Simulation summary

perovskite CsCaCl3, -3% biaxial strain in the (110) plane by GW (G₀W₀@PBE) → calculated smallest direct gap 8.307 eV
ZrO2 [#137], -3% biaxial strain in the (100) plane by rigid-ion Morse (force field) (remark: doubtful) → energy difference ΔE with respect to the unstrained lattice 37.79 meV/atom, mean in-plane stress (negative in compression) -19.48 GPa
Ga2PAs [P3m1], -3% biaxial strain in the (10-10) plane by HSE06@PBE → calculated smallest direct gap 1.262 eV; vs measured: GaP0.5As0.5 (alloy, F-43m): smallest direct gap = 2.04 eV (polycrystal, 1e+17 carriers per cm³, 300 K, electroreflectance)
cubic BAs by GW (G₀W₀@PBE) → calculated band gap 1.8 eV; vs measured: band gap = 1.8 eV (approximate value)